compound  system  functional  remark  core-level Hf 4f7/2 binding-energy shift (relative to the substrate's own line) [eV]
hydroxylated m-HfO2(001) at a bridging OH coverage of 7.6 nm⁻²  Hf atom (in C6H18HfN3; bonded to 3 N, and to 3 O of the surface) of the adsorbed product of the step O-H* + Hf(NMe2)4 → O-Hf(NMe2)3* + HNMe2, coverage 0.95 per nm²  HSE06 ΔSCF on r2SCAN+rVV10 geometries  its lab check passed, but had no case like this; the product may have lower forms; less sure for a transition metal in a compound  -0.82